EuRh5H2 [Cmmm]
functional: r2SCAN meta-GGA
shear modulus: 70 GPa
Young's modulus: 183 GPa

EuRe4B4 [P42/n]
functional: r2SCAN meta-GGA
shear modulus: 122 GPa
Young's modulus: 316 GPa

In₄Pt₄Y₃ [Immm, orthorhombic]
functional: GGA-PBE
shear modulus: 28.2 GPa
Young's modulus: 77 GPa

RhNiHfSi [P6₃mc, hexagonal]
functional: GGA-PBE
shear modulus: 72.3 GPa
Young's modulus: 192 GPa

TlPtTm [P-62m, hexagonal]
functional: GGA-PBE
shear modulus: 30.4 GPa
Young's modulus: 83 GPa

KB₆ [Pm-3m, cubic]
functional: r2SCAN meta-GGA
shear modulus: 113 GPa
Young's modulus: 267 GPa

ReCr₄B₅ [Cmcm, orthorhombic]
functional: GGA-PBE
shear modulus: 204 GPa
Young's modulus: 503 GPa

HfB [Pbam, orthorhombic]
functional: GGA-PBE
shear modulus: 129 GPa
Young's modulus: 313 GPa

CsSbF6 [R-3]
functional: r2SCAN meta-GGA
shear modulus: 7 GPa
Young's modulus: 18 GPa

CuMg₂ [Fddd, orthorhombic]
functional: GGA-PBE
shear modulus: 30 GPa
Young's modulus: 76 GPa

Al₄Pt₄Nd₃ [Immm, orthorhombic]
functional: GGA-PBE
shear modulus: 36 GPa
Young's modulus: 97 GPa

Cs3HgBr5 [I4/mcm]
functional: r2SCAN+rVV10
shear modulus: 7 GPa
Young's modulus: 18 GPa